compound & symmetry & case & theory & remark & result & experiment \\
\hline
SiO2 & P1 & Ag substituting for Si (site 4 of 4), 1 in 8 & HSE06@PBE & - & calculated largest eigenvalue gap in the neighborhood of the Fermi level 4.296 eV; calculated HOMO-LUMO energy gap ΔE$_{HL}$ 1.899 eV; total spin moment m$_s$ of the cell 1 Bohr magnetons; highest spin magnetic moment among all atomic sites 0.219 Bohr magnetons & undoped SiO2 (quartz, P3121): band gap 9.0 eV (approximate) \\
RuGeS & Pmn21 & - & DFT-PBEsol & - & calculated largest eigenvalue gap in the neighborhood of the Fermi level 0.633 eV; calculated HOMO-LUMO energy gap ΔE$_{HL}$ 0.633 eV & - \\
trigonal ordered W$_{0.5}$Mo$_{0.5}$S$_2$ & P$\bar{3}$m1 & neutral point defect V$_\text{S}$ (site 1 of 4), 48-atom simulation cell & GFN1-xTB (tight binding) & - & calculated HOMO-LUMO energy gap ΔE$_{HL}$ 0.119 eV & - \\
orthorhombic As2 Cd1 Ge1 & Amm2 & point defect Al$_\text{Ge}$ (site 2 of 2), 1 of 8 replaced & DFT-PBE & - & lattice parameter a 8.472 Å; unit cell dimension b 8.328 Å; cell parameter along the c axis 12.11 Å; ⟨d⟩ from the doped site to its 4 NNs 2.512 Å; atomic volume change ΔΩ/Ω$_0$ -0.602 % & - \\
Ta2GaC MAX phase & P63/mmc & B substituting for C, 1 in 8 & DFT-PBEsol & - & N(E) within ~0.4 eV of E$_F$ 0.340 states/eV per atom & - \\
rhombohedral Ga1 In1 Se1 Te1 & R3m & - & PET-OMAD-S+D3(BJ) (machine-learned potential) & - & atomic volume 27.3 Å3/atom & - \\
orthorhombic Mg3 S3 Te1 Zn1 & Amm2 & - & MACE-MPA-0 (machine-learned potential) & - & enthalpy of formation -1.12 eV/atom & - \\
hexagonal ordered Hf$_{0.25}$Zr$_{0.75}$N & P$\bar{6}$m2 & - & PET-OMAD-S (machine-learned potential) & - & minimum optical phonon frequency ω$_{min}$ at the Γ point (imaginary modes negative) 103.9 cm⁻¹ & - \\
YAlO3 & R-3c & - & DFT-PBE & - & lattice parameter a 5.305 Å; cell parameter along the c axis 12.75 Å; density 5.254 g/cm3; mean NN distance 1.975 Å; mean interatomic distance between aluminum and its 6 nearest neighbouring atoms 1.908 Å & YAlO3 (perovskite, Pnma): density 5.37 g/cm³ (single crystal) \\
tetragonal O6 Sn1 Sr2 Zr1 & I4/m & (100) surface plane, slab thickness = 5.8 Å & rigid-ion Morse (force field) & - & γ$_{surf}$ 1.61 J m-2 & - \\
orthorhombic Ge2 Mo1 Si2 Ti1 & F222 & (110) surface plane, slab thickness = 6.3 Å & DFT-r2SCAN & - & WF 4.31 eV & - \\
tetragonal Gd1 P2 Pd2 & I4/mmm & point defect Pt$_\text{Pd}$, 1 of 10 replaced & DFT-r2SCAN & doubtful: it includes the strain energy of another functional's geometry & substitutional energy 0.22 eV & - \\
orthorhombic N4 V1 Zr3 & Cmmm & - & MACE-MPA-0 (machine-learned potential) & - & atomic volume 11.4 Å3/atom & - \\
trigonal C6 Si5 Sn1 & P3m1 & neutral point defect C$_\text{i}$, 36-atom simulation cell & PBE+D3 & - & total spin moment m$_s$ of the cell 2 Bohr magnetons; highest spin magnetic moment among all atomic sites 0.750 Bohr magnetons & - \\
GaSb & I-4m2 & (100) surface, 16.6 Å film & RPBE+D3 & doubtful: it includes the strain energy of another functional's geometry & γ$_{surf}$ 0.59 J m-2 & - \\
triclinic Ge1 N4 O2 Si3 & P1 & - & DFT-PBE & - & total (electronic + ionic) dielectric constant 6.6 & - \\
HfZr2SiO8 & I-4 & neutral O vacancy (3-fold site), 24-atom cell & DFT-PBE & - & mean outward displacement of first-shell atoms from the defect site -0.055 Å; maximum change in position of a host atom 0.131 Å & - \\
InGaNAs & R3m & (11-20) surface, 3.8 Å film & DFT-PBE & - & mean NN distance 2.063 Å; extent of the slab's atomic coordinates along the surface normal 2.882 Å; shortest interatomic distance d$_{min}$ 1.868 Å & - \\
hexagonal Mo$_5$Si$_3$ & - & - & WC & - & N(E) within ~0.4 eV of E$_F$ 0.836 states/eV per atom & - \\
cubic Ag1 Cu1 Sc2 & Fm$\bar{3}$m & - & DFT (LDA) & - & N(E) within ~0.4 eV of E$_F$ 0.877 states/eV per atom; ScAg–ScCu mixing energy (Pm$\bar{3}$m endmembers as reference) 23.00 meV/atom & - \\
monoclinic As2 Se3 & C2/m & 2D slab, 1L & PBE+D3(BJ) & - & cleaving energy 0.50 J m-2 & - \\
CuO & P42/mmc & neutral O vacancy, 32-atom cell & DFT-r2SCAN & - & N(E) within ~0.4 eV of E$_F$ 0.558 states/eV per atom & - \\
hexagonal Hf1 N2 W1 & P$\bar{6}$m2 & (11$\bar{2}$0) surface plane, slab thickness = 7.4 Å & DFT-PBEsol & - & WF 3.94 eV & - \\
MgZn3S2Se2 & P3m1 & neutral S vacancy (next to 3 Mg and 1 Zn), 32-atom cell & DFT-r2SCAN & - & mean outward displacement of first-shell atoms from the defect site -0.243 Å; maximum change in position of a host atom 0.609 Å & - \\